Compound, Symmetry, System, Method, Remark, Result
Ni2Ge, Pnma, -, GGA-PBEsol, -, density of states within about 0.4 eV of the Fermi level 0.489 states/eV per atom
Hf2WVO8, Cmmm, "+2% biaxial strain in the (100) plane, other dimensions held", LDA, -, density of states within about 0.4 eV of the Fermi level 0.514 states/eV per atom; spin polarisation near the Fermi level 48.11 %; largest spin moment on one atom 2.331 μB
WVO4, Cmmm, spins ferromagnetic, GGA-PBEsol, -, density of states within about 0.4 eV of the Fermi level 0.519 states/eV per atom; spin polarisation near the Fermi level 41.57 %; largest spin moment on one atom 1.602 μB
CoPd3Cu2Sn6, P-3m1, "-3% uniaxial strain along [0001], other dimensions held", r²SCAN, "doubtful: the average over energy may be far from the value at the Fermi level itself, and can even change the other way", density of states within about 0.4 eV of the Fermi level 0.463 states/eV per atom
Ti5Sn3, P63/mcm, "+2.4% biaxial strain in the (0001) plane, other dimensions held", PW91, -, density of states within about 0.4 eV of the Fermi level 1.012 states/eV per atom
NbW2MoS8, P3m1, +2% biaxial strain in the (0001) plane, LDA, doubtful, density of states within about 0.4 eV of the Fermi level 0.190 states/eV per atom
PbSi5, P2/m, -, GGA-PBE, -, density of states within about 0.4 eV of the Fermi level 0.096 states/eV per atom
Hf3Mo3C2N4, P-3m1, at 10 GPa, GGA-PBE, -, density of states within about 0.4 eV of the Fermi level 0.429 states/eV per atom
MgCo6Ge3Si3, P-6m2, +2.4% biaxial strain in the (0001) plane, r²SCAN, -, density of states within about 0.4 eV of the Fermi level 0.418 states/eV per atom
bcc Sb, -, -, WC, -, density of states within about 0.4 eV of the Fermi level 0.631 states/eV per atom
Sr2NbRuO6, P4/mbm, -, GGA-PBE, -, density of states within about 0.4 eV of the Fermi level 0.281 states/eV per atom; spin polarisation near the Fermi level -37.86 %; largest spin moment on one atom 0.749 μB
Cr2AgTe4, Fd-3m, +1% biaxial strain in the (001) plane, vdW-DF-cx, -, density of states within about 0.4 eV of the Fermi level 0.326 states/eV per atom; spin polarisation near the Fermi level 37.33 %; largest spin moment on one atom 2.921 μB
Ti3TaNb4Ru8, P4mm, +1% biaxial strain in the (100) plane, r²SCAN, -, "density of states within about 0.4 eV of the Fermi level 0.712 states/eV per atom; mean in-plane stress, positive in tension 4.386 GPa"
AgCu4As3S4, Pm, at 4 GPa, GGA-PBE, -, density of states within about 0.4 eV of the Fermi level 0.280 states/eV per atom
Zr6AlSiC4, P-6m2, -, LDA, -, density of states within about 0.4 eV of the Fermi level 0.294 states/eV per atom
Pt4S3Se3Te2, Pm, +1.5% uniaxial strain along [100], PBE+D3(BJ), doubtful, density of states within about 0.4 eV of the Fermi level 0.254 states/eV per atom